{"formula": "TeSe3", "sg": "No. 152", "xc": "r²SCAN+rVV10", "ΔHf [eV per atom]": 0.02}
{"formula": "LaVO3", "sg": "Pnma", "xc": "r²SCAN+U", "ΔHf [eV per atom]": -3.27}